cubic Li$_3$NbO$_4$ in #217 was studied in at 0 K, r2SCAN, where its maximum clamped Pockels coefficient r^S equals 1.24 pm/V, its maximum n³r (clamped) equals 8.8 pm/V and its n³r^S/ε in the optimum orientation (ε ∥ applied field) equals 0.51 pm/V.